With DD-PBE0 on HSE06 geometries, we obtain for Si on the Sn site in cassiterite (SnO2) (charge +1, spin 1/2, about C2v symmetry, nucleus: Sn with 6 O at 2.03 to 2.24 Å, 2.24 Å from the atom with the most spin, mean of 2 alike) (remark: the isotropic part lacks core polarization) an isotropic ¹¹⁹Sn hyperfine coupling a of 101 MHz and an axial ¹¹⁹Sn hyperfine coupling b (A∥ = a + 2b) of 6.04 MHz.